1. (10$\bar{1}$4) surface of NiCl$_2$, reaction Ni* + 2 Cl* + HBr(g) → Ni vacancy + NiClBr(g) + HCl(g) at a top Ni atom (originally bonded to 5 Cl), 1.44 nm² surface cell: ωB97M-V//r2SCAN+rVV10 (remark: r2SCAN+rVV10 missed its lab check on which materials etch) overall reaction energy per atom removed 3.33 eV
2. one Au adatom on the Se-terminated face of free-standing Janus WSSe monolayer (2H phase): HSE06 most stable charge with Fermi level in mid gap 0.00 e, highest stable charge 1 e, lowest stable charge -1 e
3. oxygen vacancy (V_O) in amorphous InGaZnO$_4$ quenched at 3 K/ps, sample mean, E$_F$ at the conduction-band edge, referenced to ½O$_2$: HISS (remark: a learned potential made the glass; not checked against measurements) lowest formation energy plus long-range migration barrier (charge +2) 4.87 eV
4. O vacancy near the interface of a HfO$_2$ and SiO$_2$ bilayer on Si(001), HfO$_2$ outermost, 1.6 Å into the amorphous HfO2 from interface 2, the first interface of SiO2 with HfO2, total charge +1, reaction: H in the O vacancy → the vacancy + H on a nearby anion: HSE06 + transition-state theory with a kT/h prefactor (remark: one path at one site in one model; not checked against measurements) log10 of the zero-point-corrected forward rate per second (at 125 °C) -22.9, log10 of the zero-point-corrected forward rate per second (at 400 °C) -8.0, log10 of the zero-point-corrected reverse rate per second (at 125 °C) 5.7, log10 of the zero-point-corrected reverse rate per second (at 400 °C) 8.9
5. 4H-SiC, carbon self-interstitial, net magnetization 2 μB (q = 0), 1 μB (q = -1), metastable geometry for q = -1: DD-r2SCAN (remark: the spin is unsure; such barriers missed their lab check, and real ones can be far lower) classical capture barrier from the configuration-coordinate curves (electron capture at charge 0) 0.02 eV, Marcus capture barrier (electron capture at charge 0) 0.01 eV
6. amorphous GaZnO_x (Ga/Zn = 1/5), O atom (neighbours Ga at 1.98 Å (which has 5 O), Zn at 1.99 Å (4 O), Zn at 2.03 Å (5 O), Zn at 2.04 Å (5 O); 2.45 Å from the defect) at interstitial H (charge 0; as H on metal; nearest metals Zn at 1.7 Å, Zn at 1.8 Å, Zn at 3.0 Å, Zn at 3.1 Å and Zn at 3.3 Å): LAK on r2SCAN geometries (remark: a learned potential made the glass; this form is never the stable one in HSE06) net s spin on the atom (in its PAW sphere) 0.004 electrons, net p spin on the atom (in its PAW sphere) 0.099 electrons
7. bixbyite In$_2$O$_3$ in Ia$\bar{3}$, palladium substitutional on indium, at the 8a Wyckoff position with 6 O nearest neighbours, average distance 2.18 Å: DD-RSH-CAM emission width at 300 K (hole capture at charge 0) 0.70 eV
8. the gas-phase reaction Si(CH3)3(OH) → Si(CH2)(CH3)2 + H2O: transition-state theory on PBE0-D3(BJ) with Lindemann falloff (remark: the same calculation in ωB97M-V missed its lab check on main-group rates; the saddle lies below the separated products) log10 of the rate constant in s⁻¹ (300 °C, in 100 Pa of N2) -13.8
9. amorphous HfSiO4, one Ne atom, at one cell's lowest site, centred 3.07 Å from the nearest atom of the undisturbed glass, closest contact Ne to O 3.09 Å: rev-vdW-DF2 on r2SCAN+rVV10 geometries (remark: not checked against measurements; a learned potential made the glass) solution energy (from the free gas, negative if bound) -0.12 eV
10. Cl adatom overlayer on Cu(111), surface cell area 0.9 nm²: rev-vdW-DF2 work function (1.1 per nm²) 5.11 eV, mean Bader charge per adsorbate (1.1 per nm²) -0.50 e, work function (3.3 per nm²) 5.33 eV, mean Bader charge per adsorbate (3.3 per nm²) -0.49 e, work function (4.4 per nm²) 5.42 eV, mean Bader charge per adsorbate (4.4 per nm²) -0.48 e
11. a-HfO$_2$ with an OH site density of 6.7 sites/nm², reaction [I]* + Hf(NMe2)4 → NMe2* + [I]Hf(NMe2)3 (Hf(NMe2)4 = tetrakis(dimethylamido)hafnium) at a full inhibitor layer of iodoethane (bound by EtI → C2H5* + I*; 1.7 per nm²), 1.19 nm² supercell: ωB97M-V//r2SCAN+rVV10 (remark: not checked against measurements; crowded by its periodic images; from a constrained structure, not a true saddle; one patch of a glass that a learned potential made; the constraint may raise the top) activation barrier (from the adsorbed state) 0.49 eV
12. fluorinated m-ZrO$_2$($\bar{1}$11) with 18.0 F/nm², reaction Zr(NMe2)* + 3 F* → Zr vacancy + ZrF3(NMe2)(g) at a top Zr atom (originally bonded to already come out onto the surface, 6.4 Å from its site, and has 6 F), reconstructed surface, 1.33 nm² cell: rev-vdW-DF2//r2SCAN+rVV10 (remark: not checked against measurements; includes a rearrangement of the surface; the surface has many rebuilt forms, and lower ones may exist; the surface is metastable, as it has a lower form) desorption energy of the etch product 2.27 eV
13. the reaction CO2* → CO* + O* on Si-terminated tetragonal MoSi2(112) precovered with 12.1 O per nm², 1.24 nm² cell: harmonic transition-state theory on optB88-vdW//rev-vdW-DF2 (remark: the same calculation in rev-vdW-DF2 missed its lab check on clean surfaces' barriers; the surface itself rearranges; the layer has a lower arrangement that the search missed; the barrier may be too high, as the path starts above the reactants' lowest state; the layer rearranges into a higher form than its reference, and a lower one may exist; may include a further rebuilding of the surface) log10 of the forward rate constant in s⁻¹ (200 °C) 4.1, log10 of the forward rate constant in s⁻¹ (300 °C) 5.7, log10 of the forward rate constant in s⁻¹ (400 °C) 6.8
14. gas-phase reaction La(iBu)3 → La(iBu)2 + iBu: r2SCAN-D4//PBE0-D3(BJ) (remark: not checked against measurements) bond dissociation enthalpy at 298 K 258.1 kJ/mol
15. PbZrO$_3$ perovskite, fully optimized at 0 GPa, space group R3c, pseudocubic axes chosen so that a ≤ b ≤ c: r2SCAN+rVV10 (remark: not checked against measurements; the cell is polar, so this may be a frozen ferroelectric's response) ionic polarization from formal charges 42.4 μC/cm²
16. Si(nPr)Cl3 adsorbed on bare α-MoO3(010), associative (non-dissociative) adsorption at 0.77 nm⁻²: RPBE-D3//r2SCAN+rVV10 (remark: not checked against measurements) adsorption energy (negative if bound) -0.40 eV
17. threefold-coordinated N with a dangling bond (bonded to three Ga) near the HfO$_2$/GaN(0001) interface, HfO$_2$ on N-face GaN(000$\bar{1}$), 1.3 Å into GaN from interface 2, Fermi energy at the GaN valence band edge, with respect to H$_2$ molecules: HISS (remark: one site in one model; the defect moves or rebonds away from this site; not checked against measurements) formation energy from the H-passivated site (charge +1) 0.74 eV
18. 1T-HfS$_2$, tungsten substitutional on hafnium: HSE06 distance from the W atom to its nearest neighbour, S (charge -1) 2.50 Å, displacement of the W atom from the lattice site (charge -1) 0.00 Å
19. OsAl in Pm-3m, C trapped at a vacancy of Os, C next to 2 Al and 3 Os, including the vacancy's formation, C taken from CH4 with release of H2, removed Os referred to the pure element: r2SCAN+rVV10 on rescaled r2SCAN geometries (remark: not checked against measurements) solution energy (without zero-point energy) 4.18 eV, solution energy (with zero-point energy from r2SCAN) 3.64 eV
20. α-Ga$_2$O$_3$, chromium in an interstitial position: r²SCAN (remark: a lower state may be missing) unpaired electrons (charge +6) 0.0, unpaired electrons (charge +5) 1, unpaired electrons (charge +4) 2, unpaired electrons (charge +3) 3, unpaired electrons (charge +2) 2, local moment on the Cr atom (charge +5, in its PAW sphere) 1.07 μB
21. Y/Ta co-substituted Hf$_{0.5}$Zr$_{0.5}$O$_2$ (monoclinic, P21/c) with cation fractions of 12.5% and 12.5%, respectively, no applied stress, one SQS realization with cell contents Hf$_{12}$Zr$_{12}$Y$_4$Ta$_4$O$_{64}$: r2SCAN+rVV10 (remark: not checked against measurements) shortest edge of the pseudocubic cell 5.119 Å, middle edge of the pseudocubic cell 5.230 Å, longest edge of the pseudocubic cell 5.273 Å
22. COOH(ads) → CO(ads) + OH(ads) on Ru(10$\bar{1}$5): harmonic transition-state theory on r2SCAN+rVV10//rev-vdW-DF2 (remark: the same calculation in rev-vdW-DF2 missed its lab check on barriers) log10 of the forward rate constant in s⁻¹ (200 °C) 9.5, log10 of the forward rate constant in s⁻¹ (300 °C) 10.2, log10 of the forward rate constant in s⁻¹ (400 °C) 10.7, log10 of the backward rate constant in s⁻¹ (300 °C, per site at unit coverages) -2.1
23. TiNiSi-type SnPtLa in Pnma, relaxed using the r2SCAN functional, b the shortest axis and c the longest: r2SCAN + spin-orbit coupling + Boltzmann transport with a constant mean free path (remark: not checked against measurements) transverse orbital magnetoresistance Δρ/ρ (averaged over three axes, with field times mean free path at 100 T nm) 3.2 %, transverse orbital magnetoresistance Δρ/ρ (averaged over three axes, with field times mean free path at 1000 T nm) 76 %, longitudinal orbital magnetoresistance Δρ/ρ (averaged over three axes, with field times mean free path at 100 T nm) 0.98 %, longitudinal orbital magnetoresistance Δρ/ρ (averaged over three axes, with field times mean free path at 1000 T nm) 14 %
24. AlN in P6$_3$mc, recoiling Al atom, WZ, PKA coordinated by 4 N, 192 atoms, 0 K, [-0.51 0.89 -0.38 -1] recoil, 42° to a PKA→bonded neighbor vector, impact parameter b = 0.5 Å for N 4.3 Å downrange, single run, E$_{PKA}$ = 51.4 eV: r2SCAN molecular dynamics distance of the struck atom from its site (at 3.52 fs) 0.67 Å, distance of the struck atom from its site (at 4.72 fs) 0.88 Å, distance of the struck atom from its site (at 7.21 fs) 1.30 Å, distance of the struck atom from its site (at 10.57 fs) 1.82 Å, distance of the struck atom from its site (at 15.88 fs) 2.53 Å, distance of the struck atom from its site (at 23.79 fs) 3.40 Å
25. Pca2₁ ZrO$_2$ with Ce on 12.5% of the cation sites, clustered on neighbouring sites, unstressed, Zr$_{28}$Ce$_4$O$_{64}$ simulation cell, polarization switching of 32 f.u. along the lowest unconstrained path identified: HSE06 on r2SCAN+rVV10 geometries theoretical band gap (at the transition state) 4.0 eV
26. addition reaction RuO$_4$ + BH$_3$ → RuH(O)$_3$(BH$_2$O) in the gas phase: PBE0-D3(BJ)//ωB97X-D3(BJ) (ωB97X-V for some structures) (remark: not checked against measurements; DFT didn't confirm the whole path; spin-contaminated; a lower saddle may exist) transition-state enthalpy at 298 K (relative to the separated reactants, singlet path, step 2 of 2) -39.8 kJ/mol
27. gas-phase reaction SiCl4(PMe3) → SiCl4 + PMe3: ωB97M-V//PBE0-D3(BJ) (remark: not checked against measurements) bond dissociation enthalpy at 298 K 13.6 kJ/mol, Gibbs energy of reaction at 298 K and 1 bar -34 kJ/mol, Gibbs energy of reaction at 500 K and 1 bar -69 kJ/mol, Gibbs energy of reaction at 700 K and 1 bar -102 kJ/mol
28. alpha-GeSe in Pnma, Br on Se's site, with the pure elements as reservoirs: rev-vdW-DF2 with HSE06 band edges (remark: not checked against measurements) formation energy with Fermi level in mid gap 0.19 eV, most stable charge with Fermi level in mid gap 1 e
29. clean (110)-oriented NiAl surface, Al atom (bonded to 3 N, and to Ni of the surface) of intact adsorbed Al(NMe2)3, adsorbate coverage of 1.08 per nm²: RPBE ΔSCF on r2SCAN+rVV10 geometries (remark: not checked against measurements) core-level Al 2p3/2 binding-energy shift (relative to Al bonded to 3 N in gaseous Al(NMe2)3, after adding the adsorbate-free surface's work function) -1.02 eV
30. h-BN, boron vacancy, at the measured lattice, charge -2, spin 1/2, about Cs symmetry, nucleus: B with 3 N at 1.40 to 1.49 Å, 1.4 Å from the atom with the most spin, mean of 2 alike: HSE06 (remark: in a test radical the isotropic part was over 25% off the all-electron value) isotropic ¹¹B hyperfine coupling a 9.77 MHz, axial ¹¹B hyperfine coupling b (A∥ = a + 2b) 5.07 MHz
31. gas-phase reaction Ti(SiCl3)(NMe2)3 → Ti(NMe2)3 + SiCl3: r2SCAN-D4//PBE0-D3(BJ) (remark: not checked against measurements) bond dissociation enthalpy at 298 K 281.6 kJ/mol
32. gas-phase dissociative attachment (e + BCl(AsH$_3$) → AsH$_3$ + BCl⁻): B2GP-PLYP-D3(BJ)//ωB97X-D3(BJ) (remark: not checked against measurements; the neutral has a lower form) thermochemical threshold energy at 0 K 0.11 eV